Simulation summary

crystal; space group; system; functional; result
In5NP2As2; R3m; at p = 3 GPa; HSE; volume 23.6 Å³ per atom
Ga2AlP2As; Cm; -; GGA-PBEsol; formation energy -0.42 eV per atom